Calculated properties

surface step SiH3Cl* → SiH2Cl* + H* on the Ni termination of δ-Ni2Si(100) (cell axes b < a < c) covered beforehand with 2.9 PF3 per nm², A = 1.05 nm² / harmonic transition-state theory on r²SCAN+rVV10//rev-vdW-DF2 (remark: the same calculation in rev-vdW-DF2 missed its lab check on clean surfaces' barriers; an adsorbed state may be short-lived; it may split as it lands) / log₁₀ of the forward rate constant kf (s⁻¹) at 200 °C: 13.0 / log₁₀ of the forward rate constant kf (s⁻¹) at 300 °C: 13.1 / log₁₀ of the forward rate constant kf (s⁻¹) at 400 °C: 13.1
ZnInGaO4 [R3m, #160], As on the Ga site, modeled as ordered, net charge +2 per defect, ignoring phonon scattering by free carriers, mean over all directions / PBEsol (partly with r²SCAN force constants) + T-matrix and Boltzmann transport (remark: the same calculation in r2SCAN missed its lab check on dopants that give free carriers; the defect's scattering is probably a little low; the real, disordered material conducts heat much less well) / defect density required to reduce the lattice thermal conductivity by 10% at 300 K: 1e+20 cm⁻³
near-interface Ga dangling bond (3 × N back bonds) with OH added, SiO2 on polar GaN faces, Ga-face GaN(0001)/SiO2, interface no. 1, 0.7 Å on the GaN side / r2SCAN (remark: one site in one model; the passivant also bonds to other atoms; its depth differs with its charge; this method missed its lab check) / oxygen-hydrogen bond length, charge state 0: 0.968 Å / harmonic O-H stretch frequency at charge 0: 3726 cm⁻¹ / fundamental O-H stretch frequency (anharmonic), charge state 0: 3552 cm⁻¹ / harmonic ω(O-D) at charge state 0: 2713 cm⁻¹ / ν_anh(O-D), charge 0: 2620 cm⁻¹
monoclinic Ga2O3, complex formed by a H interstitial and N on the O site, 3-coordinate O site, mean O–Ga bond length 1.87 Å, spin-only moments 1 μB (charge +1) and 0 μB (charge 0), charge +1 in a higher-lying local minimum / HISS (remark: one charge is never the lowest (negative U); from an extrapolated curve; such values missed their lab check) / reorganization energy in charge state +1, from the optimized geometry of charge state 0: 1.42 eV / Huang–Rhys factor in charge state +1, starting from the geometry of charge state 0: 41
reaction Si2H6* → 2 SiH3* on Co/Si-terminated CoSi(100) precovered with 13.7 Si per nm², A = 1.17 nm² / r²SCAN+rVV10//rev-vdW-DF2 (remark: not checked against measurements; the slab's lower magnetic state isn't used) / surface reaction energy ΔE, each adsorbate in its own cell: -1.31 eV
O vacancy near the interface of SiO2 on Si0.5Ge0.5(001) at the in-plane lattice constant of Si, 0.9 Å into the Si0.5Ge0.5 from interface 1, total charge 0, reaction: among the atoms of Si-Si + NH3, a step that breaks N-H and forms Si-H / r2SCAN (remark: one path at one site in one model; a more direct path may be much lower; not checked against measurements) / transition-state energy, ETS, with the bare neutral site and NH3 in the gas phase as the energy zero: 0.10 eV
tungsten substituted for silicon at the Σ11 (113)[1-10] symmetrical tilt grain boundary in fluorite-structured NiSi2, Γ = 1/0.72 atoms/nm² / r2SCAN (remark: not checked against measurements; the cut leaves faces that lie above the crystal's plain ones) / Rice-Wang change in cleavage work per impurity atom (negative when embrittling), impurity at its minimum-energy site on either cleaved surface: 1.35 eV / change in ideal work of separation per area, solute in its most stable free-surface site on either side: 0.30 J m-2 / free-surface segregation energy from its most stable form, off the lattice sites beside an empty Si site, in bulk NiSi2 (negative if bound) (solute at its most stable site on either fracture surface): 0.60 eV
pristine Co(0001), ordered monolayer of the alcohol C10H5F17O (R-OH → RO* + ½ H2, R = 1H,1H,2H,2H-perfluorodecyl), coverage 2.72 molecules nm⁻², 1 per surface cell / BEEF-vdW on rev-vdW-DF2 geometries (remark: this kind of calculation missed its lab check; such changes were mostly too negative) / overlayer-induced change in work function ΔW: -0.62 eV
TiSi2 [Fddd, #70], randomly distributed substitutional Co on Ti sites, 9% of Ti sites, equivalent to 2.9 per 100 total lattice sites, no thermal vibrations, isotropic average / LDA + Kubo-Greenwood on PBEsol geometries / ρ0: 116 μΩ-cm / specific residual resistivity of the defects ρ0/c: 41 μΩ cm per % of sites
HBr-covered Si(111)-(2×2) adatom–rest-atom reconstruction (7.8 HBr per nm², starting from the bare surface), removal of one surface atom as SiBr3(g), cell area 1.53 nm² / r²SCAN+rVV10 (remark: not checked against measurements; a rebuilt layer, which a real surface needn't reach; an upper bound) / minimum removal energy over the sites sampled, any ligands coming from the surface: 2.51 eV
Ti_Al at the CSL interface between NiAl(110) and bilayer graphene, one solute per 1.04 nm² of interface, 9:20 surface-cell match, rotation angle 30°, graphene under 0.8% and -1.2% in-plane strain / RPBE+D4 (remark: not checked against measurements; an idealized interface, with no sites tried inside the graphene) / E_seg,min (from a substitutional site in bulk NiAl, negative if bound): -0.23 eV
HfSiO4 [I41/amd, #141], Ti on the Hf site, spin magnetic moments of 1 and 0 μB in charge states +1 and 0, respectively / HSE06 + one-dimensional multiphonon theory (remark: from an extrapolated curve; such values missed their lab check badly, and real capture can be far faster) / direct multiphonon-emission cross section for valence-band hole capture at 300 K, q = 0: 1.5e-18 cm² / direct multiphonon-emission cross section for valence-band hole capture at 150 K, q = 0: 3.7e-21 cm² / direct multiphonon-emission cross section for valence-band hole capture at 450 K, q = 0: 1.8e-17 cm² / hole capture coefficient Cp at 300 K by direct multiphonon capture, initial charge state 0: 9.2e-12 cm³/s / local Arrhenius activation energy of the cross-section for capturing a hole at charge 0, near 300 K: 0.18 eV
bare Ni(111), ordered monolayer of the carboxylic acid C12H25NO2 (R-COOH → RCOO* + ½ H2, R = 11-aminoundecyl), 4.81 molecules per nm², 1 per cell / rev-vdW-DF2 / number of gauche torsions along the tails, Ng: 0 per cell / average number of molecule–surface bonds: 2 per molecule / mean bond length between adsorbate O and surface Ni: 1.94 Å
HfO2(-111) (monoclinic, fluorinated surface, 18.3 F/nm²), reaction Hf* + 4 F* + 2 pyridine(g) → Hf vacancy + HfF4(py)2(g) (py = pyridine) at a top Hf atom (originally bonded to 6 F; already out on the surface, 6.3 Å from its lattice site), restructured surface, 1.31 nm² supercell / ωB97M-V//r²SCAN+rVV10 (remark: not checked against measurements; the surface has many rebuilt forms, and lower ones may exist; the surface is metastable, as it has a lower form) / overall ΔE per removed atom: 0.30 eV
AlN, complex formed by S on the N site and Li on the Al site, charge 0, spin 1/2, about Cs symmetry, nucleus: Al with 4 N at 1.89 to 1.90 Å, 2.82 Å from the atom with the most spin / DD-PBE0 on HSE06 geometries / ²⁷Al CQ: 1.56 MHz / local spin population from Voronoi analysis: -0.003 electrons
gas-phase dissociation ScH(iPr)2⁻ (rearranged) → Sc(iPr)2 + H⁻ / ωB97M-V//ωB97X-D3(BJ) (remark: not checked against measurements) / ΔE of dissociation at 0 K: 2.94 eV
a shorted capacitor of wurtzite Al0.67Sc0.33N (0001) between W(110) electrodes, 8 cation planes thick, ordered alloy with zigzag chains of the rarer cation, bcc W strained to fit the film, abrupt single-domain model, with 1 N added for each outermost cation at its top interface / RPBE on r²SCAN+rVV10 geometries (remark: not checked against measurements; an electrode reconstructed; such voltages were far off in lab checks, mostly with the wrong sign) / Vbi at D = 0 (top electron barrier minus bottom): 0.92 V
HfB2 [P6/mmm, #191], interstitial Ag (Ag(i)) diffusion / optB86b-vdW on r²SCAN geometries (remark: not checked against measurements; may not be converged with the cell's size; a lower path may be missing) / solution energy at the highest saddle point, relative to bulk Ag: 14.36 eV
GaSb, Fe interstitial / DD-RSH-CAM (remark: an unsure finite-size correction; a lower state may be missing; this method missed its lab check on levels) / zero-phonon transition energy for electron capture by the q = +2 defect: 0.66 eV / reorganization energy for electron capture by the q = +2 defect: 0.07 eV / average phonon energy for electron capture in charge state +2: 21 meV / Huang–Rhys factor (lower bound) for electron capture in the +2 charge state: 3.3 / classical nonradiative multiphonon (NMP) barrier for electron capture in charge state +2: 1.27 eV / peak photon energy emitted if electron capture by the +2 charge state is radiative: 0.59 eV
β-Si3N4(0001) functionalized with NH2 at 6.0/nm² and NH at 6.0/nm², band of the skeletal bend at C bonded to three C and Ru (the higher in wavenumber of 2 such; one mode per cell) at the reacting site after the step N-H* + Ru(EtCp)(dmpd) → N-Ru(EtCp)* + Hdmpd (dmpd = 2,4-dimethylpentadienyl), simulation cell of 1.5 nm² / r²SCAN+rVV10 (remark: the product may have lower forms) / fraction of the band's vibrational character from the assigned motion: 41 %
Zn diffusion along the coincidence interface of Ru(0001) with Si-terminated 3C-SiC(111), lattices matched 4:3 by surface cells, in-plane rotation 30°, SiC lattice strained to fit by 1.4% and 1.4% / PBEsol (remark: the same calculation in r2SCAN missed its lab check; an idealized interface) / migration energy of the substitutional zinc–ruthenium vacancy complex along [2-1-10]: 1.79 eV / migration energy of the substitutional zinc–ruthenium vacancy complex along [01-10]: 1.79 eV / Zn interstitial/interstitialcy migration energy, [2-1-10] direction: 1.06 eV / Zn interstitial/interstitialcy migration energy, [01-10] direction: 1.06 eV
La-doped Σ5 (310)[001] symmetric tilt grain boundary of bcc Mo, substitutional at the most compressed Mo site, one solute per 0.78 nm² / r2SCAN (remark: this method missed its lab check) / energy of the segregated solute minus that of the solute on a substitutional site in bulk Mo: -0.13 eV
Nb [Im-3m, #229], Li diffusing by the vacancy mechanism, on the Nb sublattice, in a pair with one Nb vacancy / r2SCAN / net atomic charge of Li from Bader analysis, lowest-energy state: 0.81 e / magnetic moment of Li in the lowest-energy state: 0 μB / ground-state relaxation volume: -12.1 Å^3 / minimum Li-Nb distance in the ground state: 2.81 Å
amorphous ternary oxide containing gallium and zinc in a mole ratio of 1 to 1, H atom (neighbours Ga at 1.66 Å (which has 3 O), Zn at 1.73 Å (3 O); nearest O at 2.83 and 2.86 Å) at an O vacancy holding two H (charge +2; as one H on metal and a hydroxyl; the missing O was bonded to 2 Ga and 1 Zn; nearest metals Zn at 1.7 Å, Ga at 1.8 Å, Ga at 3.0 Å, Ga at 3.1 Å and Ga at 3.6 Å) / r2SCAN (remark: such values missed their lab check, which had only other elements; a learned potential made the glass; includes a lasting rearrangement of the glass) / nuclear quadrupole coupling constant C_Q of ²H: 0.066 MHz / asymmetry parameter η of the electric field gradient tensor: 0.43
amorphous In-Ga-Zn-O (In:Ga:Zn = 1:2:1), O atom (bonded to 1 In, 1 Ga and 2 Zn; 2.87 Å from the defect) at an O vacancy (charge +2; the missing O was bonded to 2 In and 1 Ga; nearest metals Ga at 2.4 Å, In at 2.4 Å, In at 2.4 Å, Zn at 3.0 Å and In at 3.6 Å) / HSE06 on r²SCAN geometries (remark: such values missed their lab check; a learned potential made the glass) / ¹⁷O quadrupolar coupling constant C_Q: 3.95 MHz
subsurface boron occupying an interstitial position in Si-terminated PtSi(011), axes b < a < c, 1.3 B atoms/nm², most stable site up to 2.37 Å deep / rev-vdW-DF2 (remark: this method missed its lab check on pure metals; a host atom moved far off its site; reference state: metastable, as a structure with a displaced host atom lies lower) / energy with respect to surface-adsorbed B: 0.48 eV
amorphous In-Zn oxide (In:Zn = 5:1), O atom (neighbours Zn at 2.00 Å (which has 5 O), In at 2.09 Å (6 O), In at 2.12 Å (6 O); 2.66 Å from the defect) at an O vacancy (charge +2; the missing O was bonded to 4 In; nearest metals In at 2.0 Å, In at 2.5 Å, In at 2.9 Å, In at 3.0 Å and Zn at 3.2 Å), 1 eV broadening, energy scale calibrated to ZnO's measured peak / r²SCAN with a full core hole (remark: not checked against measurements; a learned potential made the glass; includes a lasting rearrangement of the glass) / σ_peak (O K-edge absorption, 1st of 2 peaks): 0.88 Mb / σ_peak (O K-edge, 2nd of 2 peaks): 0.68 Mb
m-HfO2, complex formed by a H interstitial and Ta on the Hf site, net magnetization 0 μB (q = +2), 1 μB (q = +1), metastable geometry for q = +1 / HISS (remark: one charge is never the lowest (negative U); the pair isn't bound at some charges; the host also self-traps holes; such values missed their lab check) / vertical optical emission energy, defect to valence band, charge +1 before capture: 3.89 eV / vertical absorption energy for exciting a valence band electron to the defect at charge +2: 5.83 eV
bond cleavage in adsorbed MoF6 yielding MoF5* + F* on the Mo/Si termination of tetragonal MoSi2(110) / optB88-vdW//rev-vdW-DF2 (remark: this method puts whole depositions too far uphill) / surface reaction energy ΔE, each adsorbate in its own cell: -1.68 eV
CH3CH2CH adsorbed on Ir(100) / rev-vdW-DF2 / shortest adsorbate-to-substrate C–Ir bond distance: 2.09 Å / longest C-H bond length in the adsorbate: 1.11 Å / d_max(C-C) within the adsorbate: 1.53 Å
gas-phase ligand exchange Cu(P(CH3)3)(acac) + SiH2Cl2 → Cu(P(CH3)3)Cl + SiH2ClOC(CH3)(CHC(CH3)(O)), acac: acetylacetonate / ωB97X-D3(BJ) / distance between the newly bonded Cu and Cl atoms in the first product: 2.11 Å / Mayer bond order between the newly bonded Cu and Cl atoms in the first product: 0.97 / partial atomic charge (Hirshfeld) on Cu in product 1: 0.21 e / interatomic distance R(Si-O) of the newly created bond in the second product: 1.72 Å / Mayer bond order of the new Si-O bond in the second product: 1.38 / Hirshfeld partial charge q(Si) in the second product: 0.35 e
amorphous ternary oxide containing gallium and zinc in a mole ratio of 1 to 2, O atom (bonded to 1 Ga and 3 Zn; 3.03 Å from the defect) at interstitial H (charge -1; as a hydroxyl; nearest metals Zn at 2.2 Å, Zn at 2.4 Å, Zn at 2.4 Å, Zn at 2.4 Å and Zn at 2.7 Å) / LAK on r²SCAN geometries (remark: such values missed their lab check; a learned potential made the glass; metals trap two of the electrons, and in HSE06 such forms are almost never as stable as charge +1; includes a lasting rearrangement of the glass) / ¹⁷O quadrupolar coupling constant C_Q: -2.12 MHz